According to r2SCAN+rVV10, a Pt(111) coating on diamond-type C(111) has an equilibrium interfacial distance d0 of 1.98 angstrom.
At the r2SCAN+rVV10 level, a Zn(0001) coating on GaN(11−20) shows an equilibrium interfacial distance d0 of 2.26 angstrom.
According to r2SCAN+rVV10, Mo(110) on ZrO2(210) (polar orthorhombic hafnia structure) has an equilibrium interfacial distance d0 of 1.89 angstrom.
According to r2SCAN+rVV10, Pd(111) on Si2N2O(110) (sinoite structure) has an equilibrium interfacial distance d0 of 1.81 angstrom.
At the r2SCAN+rVV10 level, a TiAl(101) coating on MgO(110) shows an equilibrium interfacial distance d0 of 2.15 angstrom.
At the r2SCAN+rVV10 level, Rh(111) on MoSi2(101) (molybdenum disilicide structure) shows an equilibrium interfacial distance d0 of 1.75 angstrom.
According to r2SCAN+rVV10, a Ti(0001) coating on tetragonal zirconia-type ZrO2(101) has an equilibrium interfacial distance d0 of 1.19 angstrom.
At the r2SCAN+rVV10 level, a Ni(111) coating on Al-terminated Ti2AlC(0001) shows an equilibrium interfacial distance d0 of 1.94 angstrom.
According to r2SCAN+rVV10, a Pd(111) coating on Ta2C(01−12) has an equilibrium interfacial distance d0 of 1.79 angstrom.
According to r2SCAN+rVV10, a Rh(111) coating on BaO(110) has an equilibrium interfacial distance d0 of 2.22 angstrom.
At the r2SCAN+rVV10 level, a Ca(111) coating on KTaO3(110) shows an equilibrium interfacial distance d0 of 1.01 angstrom.
At the r2SCAN+rVV10 level, a Pt(111) coating on anatase-type TiO2(001) shows an equilibrium interfacial distance d0 of 2.08 angstrom.
At the r2SCAN+rVV10 level, Sc(0001) on In2O3(110) (bixbyite structure) (remark: the interface didn't stay intact) shows an equilibrium interfacial distance d0 of -1.37 angstrom.
According to r2SCAN+rVV10, a Sn(100) coating on polar orthorhombic hafnia-type ZrO2(110) has an equilibrium interfacial distance d0 of 2.43 angstrom.
According to r2SCAN+rVV10, a Co(0001) coating on polar orthorhombic hafnia-type ZrO2(110) has an equilibrium interfacial distance d0 of 1.86 angstrom.
According to r2SCAN+rVV10, an Al(001) coating on ZrSiO4(101) has an equilibrium interfacial distance d0 of 2.00 angstrom.